r2SCAN+rVV10 run on acetic acid adsorbed on α-cristobalite SiO2(101) with 2.4 OSiMe3 and 2.4 OH per nm², molecular adsorption, coverage 0.61 nm⁻² (remark: distant slab atoms move, so it may depend on the cell's size; one of several forms of this termination; at best metastable, as a reacted form is lower in r2SCAN+rVV10) finished: shortest H···acceptor distance in an O-H···O hydrogen bond from the adsorbate = 1.71 angstrom, largest adsorption-induced change in C-O bond length = -0.030 angstrom, largest adsorption-induced change in O-H bond length = 0.024 angstrom, largest adsorption-induced change in C-H bond length = 0.001 angstrom